First-principles data

transition-state theory on ωB97M-V//r2SCAN+rVV10 gives Mo(CO)6 adsorbed on a full inhibitor layer of butylphosphonic acid (bound by BuPO3H2 + OH* → PC4H10O3* + H2O; 3.4 per nm²), less one molecule per cell, on amorphous SiO2 with 4.1 OH/nm² (surface cell area 1.45 nm², p = 10 Pa) (remark: not checked against measurements; one patch of a glass that a learned potential made; the slab has a lower form; with estimated vibrations) a log10(equilibrium coverage) of the molecularly adsorbed species at 250 °C, as a fraction of sites and with reactions neglected of -3.8.
transition-state theory on optB88-vdW//r2SCAN+rVV10 gives MoCl5 adsorbed on a full inhibitor layer of 1,2,4-triazole (bound by triazole + NH2* → C2H2N3* + NH3; 3.4 per nm²) on amorphous Si3N4 with 4.3 NH2 and 4.3 NH per 100 Å² of surface (surface cell area 1.16 nm², p = 10 Pa) (remark: not checked against measurements; one patch of a glass that a learned potential made; the slab has a lower form; with estimated vibrations) a log10(equilibrium coverage) of the molecularly adsorbed species at 400 °C, as a fraction of sites and with reactions neglected of -3.6.